Computed values

With r2SCAN, we obtain for LiHgAsO4 (Cmcm) a first-stage gravimetric O2 release capacity of 2.3 %.